Computed values

crystal; symmetry; case; method; remark; result
HfF4(-111); -; reaction Hf(C2H5)4* → Hf vacancy + Hf(C2H5)4(g) at a top Hf atom (originally bonded to 6 F), 1.78 nm² cell; RPBE//r²SCAN+rVV10; not checked against measurements; E_des(etch product) -0.73 eV
the reaction 1/3 [CuI]3(g) + 1/8 Si2H6(g) → Cu(s) + 1/4 SiI4(g) + 3/8 H2(g); -; -; optB88-vdW//rev-vdW-DF2; this method missed its lab check, putting depositions too far uphill; "reaction energy from total electronic energies -0.54 eV; ΔG at 200 °C with each gas at 1 bar -0.52 eV; ΔG at 300 °C with each gas at 1 bar -0.52 eV; ΔG at 400 °C with each gas at 1 bar -0.51 eV"
HfO2 in the tetragonal P42/nmc structure with Mg replacing 6.25% of the cations, charge-balanced by vacancies on 3.12% of the O sites; -; epitaxial constraint: polar phase (111), biaxial strain +2%, orientation of lowest energy for this phase, 1 SQS, Hf30Mg2O62; r²SCAN+rVV10; "this method missed its lab check; the tetragonal cell is distorted, and is tetragonal only on average"; energy above the polar Pca2_1 film 1.0 meV per formula unit
ZrSi2; Cmcm; Sc migration by the vacancy mechanism, on Zr's site, paired with a vacancy of Zr, axes c < a < b; DFT-r2SCAN; "not checked against measurements; activation energies built on it missed their lab check"; "migration energy along [100] 5.01 eV; upper limit of the migration energy within the (010) plane 5.10 eV; Em (3D), upper bound 5.39 eV; highest saddle-point energy for solute jumps, relative to the most stable solute–vacancy pair 4.89 eV"
interstitial H in amorphous In-Sn-Zn-O with an In:Sn:Zn atomic ratio of 1:1:1; -; site-averaged, EF at the CBM, relative to ½H2; DFT-r2SCAN; "a learned potential made the glass; not checked against measurements"; "formation energy at charge +1 -1.17 eV; formation energy in charge state -1 (hydride configurations only for charge -1) 1.58 eV"
V_Ge near the HfO2/Ge(001) interface; -; 7.5 Å into the Ge from interface 1, upper (001) face of Ge against HfO2, site bonded to 4 Ge, EF at the Ge VBM, vs. Ge; DFT-r2SCAN; "one site in one model; includes a wider rearrangement of the stack; not checked against measurements"; formation energy of the defect with charge q = +1 3.28 eV
amorphous SiO2 with 4.1 OH per nm²; -; "band of the bend of OH bonded to Si (the highest in wavenumber of 3 such; one mode per cell) at the reacting site before the step O-H* + SiMe3(OMe) → O-SiMe2(OMe)* + CH4, 1.5 nm² cell"; DFT-PBEsol; "not checked against measurements; one small patch, and a learned potential made the glass"; infrared band strength per cell for out-of-plane polarisation 21 km/mol
bare Si0.5Ge0.5(100) slab with surface dimers buckled in a p(2 × 2) pattern; -; "surface Si atom (bonded to 2 Si and Ge, and to Cl and Ti of the adsorbate; 0.7 Å below the adsorbate-free surface's top heavy atom) beside reacted TiCl4 (split into Cl3Ti (on Ge and Si) and Cl (on Si)), adsorbate coverage of 0.82 per nm²"; r²SCAN+rVV10; "one random arrangement of the alloy; other products may be lower"; "d_min(Si–Si) 2.33 angstrom; largest bond length d(Si–Si) 2.36 angstrom; bond distance R(Si–Ge) 2.49 angstrom; interatomic distance of the Si-Cl bond (substrate to adsorbate) 2.21 angstrom; interatomic distance of the Si-Ti bond (substrate to adsorbate) 3.07 angstrom"
reaction Mo(N(CH3)2)4(NH2)* + H* → Mo(N(CH3)2)3(NH2)* + HN(CH3)2* on Mo/N-terminated β-Mo2N(001); -; -; RPBE//rev-vdW-DF2; this method puts whole depositions too far uphill; reaction energy with each species adsorbed separately -1.42 eV
the aqueous equilibrium [Pb(C6H5O7)(H2O)2]⁻ ⇌ [Pb(C6H4O7)(H2O)]²⁻ + H2O + H⁺; -; ligand, in any protonation state: citrate; r²SCAN-D4/SMD//B3LYP-D4 with no outer waters and a literature proton hydration energy; "the same calculation in ωB97M-V/SMD missed its lab check; the method's mean absolute error on like measurements is 4.0 log units"; pK_a at 25 °C 11.0
ZnF2(110) with a single ZnF2 unit added; -; reaction Zn(Me2amd)* + F* + H(Me2amd)(g) → Zn(Me2amd)2* + HF(g) (Me2amd = N,N'-dimethylacetamidinate) at the added Zn atom (originally bonded to 5 F), 1.65 nm² slab cell; rev-vdW-DF2//r²SCAN+rVV10; not checked against measurements; reaction energy for uptake of the ligand -0.36 eV
H-terminated Si(100)-(2×1) (one H per dimer atom); -; band of the umbrella of CH3 bonded to O (2 modes per cell) at the reacting site after the step Si-H* + SiPh(OMe)3 → Si-SiPh(OMe)2* + MeOH, 1.2 nm² per periodic cell; r²SCAN+rVV10; "not checked against measurements; the product may have lower forms"; infrared band strength per cell for out-of-plane polarisation 0.2 km/mol